Calculated properties

Task: estimate the ωB97M-V//ωB97X-D3(BJ) result for gaseous RuCl3F (remark: a ground state's spin is unsure).
Answer: multiplicity of the electronic ground state 1

Q: What does rev-vdW-DF2//r²SCAN+rVV10 give for the etch step (*NH)2(*O)SiF + HF(g) + NH3(g) → (*NH)2SiF2 + *OH + NH3(g) (HF breaking the Si-O back bond, with NH3 as the proton's relay; NH in place of two of the site's O neighbours) on hydroxylated (101) face of α-cristobalite (SiO$_2$) bearing 4.9 Q³ silanols per nm² (1.63 nm² cell) (remark: r2SCAN+rVV10 missed its lab check on barriers; a better way to the gas may need less; a higher saddle may lie on the way; a proton is already shared or passed in the adsorbed state; the products lie above the transition state; the saddle covers only a later part of the step)?
A: The largest forward energy span between any two states of the reaction profile, including desorption is 1.81 eV.

Task: estimate the DD-PBE0 on HSE06 geometries result for the C$_{\mathrm{Si}}$–Mg$_{\mathrm{Si}}$ center in beta-Si$_3$N$_4$ [P6$_3$/m, hexagonal] (charge -1, spin 1/2, about C1 symmetry, nucleus: Si with 4 N at 1.68 to 1.75 Å, 3.24 Å from the atom with the most spin).
Answer: atomic spin population (Voronoi partitioning) 0.004 electrons

Q: What does rev-vdW-DF2 give for NH$_3$* → NH$_2$* + H* on Ru(0001) with 1.3 hfac ligands per nm² preadsorbed (1.59 nm² cell, hfac: hexafluoroacetylacetonate) (remark: this method missed its lab check on clean surfaces' barriers; the clean surface's cell may differ in width)?
A: The ΔΔE_TS (covered − clean, each vs. gas phase) is -0.12 eV.

Q: What does DFT (r2SCAN) give for the S$_{\mathrm{N}}$–N$_{\mathrm{i}}$ center in 2H-AlN (charge 0, Cs symmetry, atom: the defect's S, with 1 N and 4 Al as neighbours)?
A: The highest single-atom vibrational wavenumber with all other atoms frozen is 564 cm⁻¹, the Einstein wavenumber along the intermediate principal axis (all other atoms fixed) is 509 cm⁻¹ and the single-atom vibrational frequency in the softest direction with all other atoms frozen is 188 cm⁻¹.

Q: What does HSE06 on r²SCAN geometries give for an H atom (of a hydroxyl; nearest O at 0.978 and 1.99 Å; its O has Zn at 2.01 Å (which has 4 O), Zn at 2.07 Å (5 O), In at 2.48 Å (5 O)) at interstitial H (charge -1; as a hydroxyl; nearest metals Zn at 2.4 Å, Zn at 2.5 Å, Zn at 2.8 Å, Zn at 2.8 Å and Zn at 2.8 Å) in amorphous In-Zn-O with In:Zn = 1:1 (remark: such values missed their lab check, which had only other elements; a learned potential made the glass; it may ionize in a larger cell; metals trap two of the electrons, and in HSE06 such forms are almost never as stable as charge +1)?
A: The quadrupolar coupling C_Q(²H) is 0.260 MHz and the quadrupolar asymmetry parameter η$_Q$ is 0.01.

Q: What does optB86b-vdW on r²SCAN geometries give for Sb diffusion by exchange with a vacancy in Ta$_2$C (tantalum carbide) [P$\bar{3}$m1, trigonal] (on Ta's site, paired with a vacancy of Ta, rich limits set by the pure elements or spontaneous vacancies, ignoring other compounds) (remark: the same calculation in r2SCAN missed its lab check; diffusion in real samples may be far faster)?
A: The Ta-rich activation energy for diffusion via equilibrium vacancies is 8.43 eV and the C-rich activation energy for diffusion via equilibrium vacancies is 7.43 eV.

Q: What does DFT (r2SCAN) give for the point defect Au$_{\mathrm{O}}$ in IrO$_2$ (iridium oxide) [P4$_2$/mnm, tetragonal]?
A: The Bader charge on Au is 0.20 e, the atomic magnetic moment of gold is 0 μB, the Ω$_{rel}$ is 13.5 Å^3, the nearest Au–Ir separation is 2.33 Å and the nearest Au–O separation is 2.34 Å.

Task: estimate the B3LYP-D4/C-PCM result for the first transition state for H$_3$PO$_4$-assisted hydrolysis of the Si–N bond in the silicon nitride cluster model Si(NH$_2$)$_3$-NH$_2$ in aqueous solution (3 further explicit waters, etchant at 1 mol/L, associative path; at this point: Si-O forms).
Answer: magnitude of the imaginary wavenumber 83 cm⁻¹ and forming Si–O bond distance 2.531 Å

Task: estimate the PBEsol ΔSCF on r²SCAN+rVV10 geometries result for an Al atom (bonded to 3 C, and to O of the surface) of intact adsorbed AlEt3 on bare MgO (100) substrate (coverage 0.71 per nm²) (remark: its lab check passed, but had no case like this; its calibration, in a metal, may not carry over).
Answer: Al 2p3/2 binding energy (referenced to the vacuum level of the adsorbate-free surface, calibrated to one measured line) 76.54 eV

Task: estimate the r²SCAN+rVV10 result for Si-doped wurtzite Zn$_{0.67}$Mg$_{0.33}$O with Si on 4.17% of cation sites and charge-compensating vacancies on 4.17% of cation sites (stress-free, one quasi-random Zn28Mg16Si2O48 cell, single domain).
Answer: clamped-ion piezoelectric constant e33 -0.43 C m⁻², ionic contribution to the piezoelectric coefficient e33 1.93 C m⁻² and clamped-ion C33 293 GPa

Task: estimate the hybrid DFT (HSE06) result for substitutional C on the Si site near the SiO$_2$/4H-SiC(11$\bar{2}$0) interface (0.6 Å into the amorphous SiO2 from interface 2, at a site bonded to 1 C + 3 O) (remark: one site in one model).
Answer: total spin moment in charge state +1 1 μB, shortest bond length of the C atom, to O, charge state +1 1.265 Å, q$_{IAO}$(C), charge state +1 0.78 e and maximum on-site spin moment from Hirshfeld partitioning, on C, charge state +1 0.58 μB

Task: estimate the DFT (r2SCAN) result for the point defect Cl$_{\mathrm{i}}$ in HfC (hafnium carbide) [Fm$\bar{3}$m, cubic] (most stable site, Cl takes a site of C and pushes that atom out, Cl next to 6 Hf and 2 C, host C displaced off the lattice sites).
Answer: nearest Cl–Hf separation 2.51 Å, nearest Cl–C separation 2.79 Å and off-centre distance of chlorine from the closest ideal carbon site (vacated) 0.02 Å

Task: estimate the r²SCAN+rVV10 result for the reaction Ti(NMe2)3* → Ti(NMe2)2* + NMe2* (further dissociation; following Ti(NMe2)4 → Ti(NMe2)3* + NMe2*; the grafted Ti is bonded to three Ta of the surface) on clean tantalum (110) surface (1.23 nm² cell) (remark: a structure isn't fully relaxed; the starting surface has a lower form).
Answer: E$_{ZPE}$(TS) − E$_{ZPE}$(initial state) -0.07 eV and ZPE(final state) − ZPE(initial state) -0.06 eV

Q: What does RPBE on rescaled rev-vdW-DF2 geometries give for a layer of atomic F on the Si/Ti-terminated Ti5Si3(0001) surface (10.4 F atoms/nm²) (remark: the same calculation in rev-vdW-DF2 missed its lab check on pure metals; metastable, as a structure with one of the layer's atoms under the surface lies lower)?
A: The ⟨E$_{ads}$⟩ per F, reference HF(g) − ½ H$_2$(g), negative if exothermic is -1.15 eV.

Q: What does TASK on r²SCAN+rVV10 geometries give for Br-doped HfS$_2$ (P3̅m1), 2.08% Br_S, 6.2×10²⁰ cm⁻³ (bulk layered crystal, periodic array of neutral dopants, at the undoped r2SCAN+rVV10 lattice, no spin-orbit coupling) (remark: the same calculation in HSE06 missed its lab check)?
A: The calculated change in the gap between the host-like VBM and CBM on doping is 0.017 eV.

Q: What does RPBE//r²SCAN+rVV10 give for the reaction ZnEt* → Zn* + Et* (further dissociation; following ZnEt2 → ZnEt* + Et*; the grafted Zn is bonded to one N of the surface) on clean (100) surface of TiN (1.16 nm² cell) (remark: not checked against measurements; its electronic state is in doubt; the initial surface has a lower form)?
A: The Δ$_r$E is -0.01 eV.

Task: estimate the PBEsol on rescaled r²SCAN geometries result for a free-standing 0.65 nm diameter [2-1-10] nanowire of VSi2 [P6222] (12 atoms per repeat, as V4Si8) (remark: partly reconstructed from the ideal cut; functionals differ widely on its moments).
Answer: maximum atomic magnetic moment 0.51 μB, lowest site magnetic moment (largest moment taken as positive) -0.08 μB and sum of local magnetic moments per 12-atom cell 0.77 μB

Q: What does DFT (r2SCAN) give for an O atom (bonded to 3 In; 3.98 Å from the defect) at interstitial H (charge +1; as a hydroxyl; nearest metals In at 2.5 Å, In at 2.5 Å, Ga at 2.5 Å, Ga at 2.5 Å and In at 2.9 Å) in amorphous oxide with a metal composition of In:Ga:Zn = 2:1:1 (remark: not checked against measurements; a learned potential made the glass; without the cell's charged background, about 0.2 eV higher per unit of positive charge; with the core hole its sign may differ)?
A: The initial-state ΔBE(O 1s) vs. the O mean in the defect-free film is -0.05 eV and the O 1s BE shift (initial state only, same atom, defective minus pristine) is 0.05 eV.

Q: What does hybrid DFT (HSE06) give for interstitial O near the SiO$_2$/Si$_{0.75}$Ge$_{0.25}$(110) interface, with the Si$_{0.75}$Ge$_{0.25}$ strained to Si (0.3 Å into the Si0.75Ge0.25 from interface 1, bonded to 2 Si at charge 0, bonded to 2 Si at charge -2) (remark: one site in one model; its rebonding leaves an atom further out short of a bond; this method missed its lab check)?
A: The effective electron correlation energy, U_eff, of the defect in charge state -1 is -3.04 eV.

Task: estimate the DD-PBE0 on r²SCAN geometries result for an additional zinc atom in the amorphous Nb$_2$O$_5$ matrix (Fermi level at mid-gap) (remark: not checked against measurements; a learned potential made the glass).
Answer: minimum-energy charge state q 2 e

Task: estimate the PBEsol on HSE06 geometries result for the N$_{\mathrm{O}}$–Zn$_{\mathrm{Sn}}$ center in rutile SnO$_2$ (charge 0, spin 1/2, about C1 symmetry, nucleus: Sn with 6 O at 2.00 to 2.09 Å, 4.67 Å from the atom with the most spin) (remark: the isotropic part lacks core polarization).
Answer: isotropic ¹¹⁹Sn hyperfine coupling constant A$_{iso}$ 12.9 MHz and anisotropic ¹¹⁹Sn hyperfine coupling constant b (A∥ = a + 2b) -0.40 MHz

Task: estimate the rev-vdW-DF2 result for SiH$_2$I$_2$ adsorbed on the ScSi (010) face terminated by scandium and silicon (c axis shortest, b axis longest) (remark: an adsorbate has partly split; some starts fell apart, so it may be short-lived).
Answer: adsorption-induced change in zero-point energy -0.04 eV, q$_{Bader}$(ads) -1.39 e, adsorbate-induced work function change, one adsorbate per 1.16 nm² 1.32 eV and top harmonic vibrational frequency of the adsorbed species 1675 cm⁻¹

Task: estimate the r²SCAN+rVV10 on rev-vdW-DF2 geometries result for an ordered monolayer of the carboxylic acid C7H6O2 (R-COOH → RCOO* + H*, R = phenyl, H* on a surface anion) on bare hexagonal La2O3(0001) (4.99 molecules per nm², 2 per cell) (remark: this kind of calculation missed its lab check; such changes were mostly too negative; includes a rearrangement of the surface).
Answer: ΔWF upon coating (vacuum-level offset, band bending not included) -0.80 eV